First-principles data

Formula  Space group  System  Theory  Remark  top zone-centre optical mode [cm⁻¹]
NiBi2  C2/m, #12  +2.4% strain along the [001] axis, no transverse cell relaxation  PBEsol  without LO-TO splitting  215
CsK3H4  I4/mmm, #139  -  PBEsol  without LO-TO splitting  683